| Compound | Space group | Case | Functional | net magnetic moment μ [μ_B/atom] |
|---|---|---|---|---|
| MoV$_3$O$_8$ | C2/m | +1.5% biaxial strain in the (001) plane, other dimensions held | HSE06 | 0.42 |